First-principles data

Compound	Symmetry	Case	Functional	Calculated lowest direct band-gap energy E_dir [eV]	measured
trigonal ordered MoS0.5Se1.5	P-3m1	+1.5% biaxial strain parallel to (0001)	HSE06@PBE	1.661	-
tetragonal ordered Hf0.5Ti0.5O2	P-4m2	-	r2SCANh	3.696	-
rhombohedral LaKNBr	R3m	under biaxial strain of +1.6% in the (11-20) plane, other dimensions fixed	HSE	3.667	-
monoclinic In8Te2Se3S3	Pm	-	PBEsol+D3(BJ)	0.411	-
wurtzite AlAs	P63mc	-	GW (G0W0@PBE)	2.467	AlAs (zincblende, F-43m): smallest direct gap = 3.0 eV
tetragonal ordered Hf0.75Ti0.25O2	P-4m2	at a pressure of 12 GPa	GLLB-SC	4.314	-
tetragonal AlTlSe2	I4/mcm	-	GW (G0W0@PBE)	1.113	-
monoclinic ZrSi2N4	Cc	-	HSE06@PBE	3.260	-
kochkarite (PbBi4Te7)	P-3m1	+1.5% biaxial strain in the (0001) plane, other dimensions held	optB86b-vdW	0.291	unstrained PbBi4Te7 (P-3m1): band gap = 0.2 eV
W2S3Se	Pmn21	-	DFT-LDA	1.441	-
ordered W0.5Mo0.5S2	-	freestanding sheet, fixed WMoSe4 cell	GGA-PBE	1.311	-
Mo4S7Se	Cm	+1.5% uniaxial strain along [010]	r2SCAN+rVV10	1.473	-